Task: estimate the DD-RSH-CAM result for H_i in LaSb3Te6 in P2_1/m.
Answer: (+1/−1) thermodynamic transition level above the valence band edge 0.41 eV and (+1/−1) thermodynamic transition level below the conduction band edge 0.33 eV

Q: What does DD-RSH-CAM give for V_O in Ba2YHO3 in P4/nmm (Wyckoff position 2c at (0.25, 0.25, 0.92))?
A: The (+2/+1) thermodynamic transition level above the valence band edge is 3.62 eV, the (+2/+1) thermodynamic transition level below the conduction band edge is 2.18 eV, the (+1/0) thermodynamic transition level above the valence band edge is 4.32 eV, the (+1/0) thermodynamic transition level below the conduction band edge is 1.49 eV, the (0/−1) thermodynamic transition level above the valence band edge is 5.30 eV and the (0/−1) thermodynamic transition level below the conduction band edge is 0.50 eV.

Q: What does hybrid DFT (HSE06) give for Ni_Sn in Zn2SnO4 in Cmmm (remark: further charges may be stable)?
A: The (0/−1) thermodynamic transition level above the valence band edge is 0.68 eV, the (0/−1) thermodynamic transition level below the conduction band edge is 1.80 eV, the (−1/−2) thermodynamic transition level above the valence band edge is 1.74 eV and the (−1/−2) thermodynamic transition level below the conduction band edge is 0.74 eV.

Task: estimate the r2SCAN+rVV10 with HSE06 band edges result for Bi_Se in guanajuatite (Bi2Se3) (Wyckoff position 4c at (0.22, 0.25, 0.3)) (remark: further charges may be stable).
Answer: (+3/+1) thermodynamic transition level above the valence band edge 0.70 eV, (+3/+1) thermodynamic transition level below the conduction band edge 0.83 eV, (+1/−1) thermodynamic transition level above the valence band edge 0.93 eV and (+1/−1) thermodynamic transition level below the conduction band edge 0.60 eV